Calculated properties

| Formula | Space group | System | Method | Remark | Result |
|---|---|---|---|---|---|
| orthorhombic Al2Mo3O12 | - | Mo antisite on the Al site (Mo_Al), in the growth that favours it most | r²SCAN with HSE06 band edges | - | formation energy at the VBM for charge state 0 0.83 eV |
| MgIrGe2 | Cmcm | - | DFT (r2SCAN) | - | zz component of the Ir electric-field-gradient tensor in its principal axis system -6.57 ×10²¹ V/m²; ηQ(Ir) 0.41 |
| 8H-SiC | P63mc | - | DFT (r2SCAN) | - | rms displacement of Si along c at 298 K 0.049 angstrom |
| ZrNI/BiTeI vdW heterojunction | - | - | r²SCAN+rVV10 with HSE06 band edges | unreliable, as it has next to no gap | electron barrier from the bottom layer into the top layer 1.118 eV |
| TlIrF6 | R-3 | 193Ir Mössbauer parameters | DFT (r2SCAN) | - | Ir Mössbauer ΔEQ 6.21 mm/s; zz component of the Ir electric-field-gradient tensor in its principal axis system 40.2 ×10²¹ V/m²; ηQ(Ir) 0.09 |
| Cu2ZnSiS4 | Pc | - | DFT (r2SCAN) | - | polaron-renormalised hole mass 1.7 m_e |
| TbErAg2Se4 | Cmm2 | Mn replacing Er (Mn_Er), in the growth that favours it most | r²SCAN with HSE06 band edges | further charges may be stable | defect formation energy at mid-gap -0.01 eV |
| MnRhPtGa | Pmmm | - | DFT (r2SCAN) | - | zz component of the Pt electric-field-gradient tensor in its principal axis system 16.0 ×10²¹ V/m²; ηQ(Pt) 0.89 |
| Cs2Al2O(PO4)2 | P-1 | at 300 K | DFT (r2SCAN) | - | κ-weighted median phonon lifetime for transport along the most conductive direction 1.1 ps |
| Sc5HfAl3 | P63/mcm | - | DFT (r2SCAN) | - | zz component of the Hf electric-field-gradient tensor in its principal axis system -11.8 ×10²¹ V/m²; ηQ(Hf) 0.00; magnitude of e²qQ/h at the Hf site 959 MHz; frequency of the uppermost Hf NQR line 206 MHz; zz component of the Al electric-field-gradient tensor in its principal axis system 0.80 ×10²¹ V/m²; ηQ(Al) 0.02 |
| Ca2Pt4Zn3Al | P-4m2 | - | DFT (r2SCAN) | - | magnitude of e²qQ/h at the Al site 0.209 MHz; frequency of the uppermost Al NQR line 0.063 MHz |
| TiNb2AuN | P4/mmm | 197Au Mössbauer parameters | DFT (r2SCAN) | - | Au Mössbauer ΔEQ -0.68 mm/s; zz component of the Au electric-field-gradient tensor in its principal axis system -6.42 ×10²¹ V/m²; ηQ(Au) 0.00 |
| Hf3AuGa3 | C2/m | 197Au Mössbauer parameters | DFT (r2SCAN) | - | Au Mössbauer ΔEQ 2.02 mm/s; zz component of the Au electric-field-gradient tensor in its principal axis system 18.6 ×10²¹ V/m²; ηQ(Au) 0.41 |
| orthorhombic perovskite BaPbO3 | - | - | HSE06+SOC | - | undoped Seebeck coefficient at room temperature in the density-of-states scattering model -801 μV/K; undoped Seebeck coefficient at 600 K in the density-of-states scattering model -417 μV/K; undoped Seebeck coefficient at 900 K in the density-of-states scattering model -291 μV/K |
| YFeRh4Ga2 | P4/mmm | - | r²SCAN+SOC | - | yttrium orbital moment m_orb for S ∥ c -0.001 μB; iron orbital moment m_orb for S ∥ c 0.062 μB; rhodium orbital moment m_orb for S ∥ c 0.017 μB; Y orbital magnetic moment (spin quantization axis along a) -0.002 μB; Fe orbital magnetic moment (spin quantization axis along a) 0.059 μB; Rh orbital magnetic moment (spin quantization axis along a) 0.019 μB |
| PdIrTe6 | R-3 | - | r²SCAN+rVV10 | - | magnitude of e²qQ/h at the Ir site 65.8 MHz; frequency of the uppermost Ir NQR line 32.9 MHz |